1. Li2 O3 Sn1 (Cmc21, orthorhombic): PBEsol reciprocal of the direction-averaged inverse hole effective mass 1.269 m_0, G_Hill 26.95 GPa, aggregate Young's modulus Y (VRH) 70.36 GPa, VRH Poisson's ratio 0.306, longitudinal wave velocity of the polycrystalline aggregate 4.795 km s⁻¹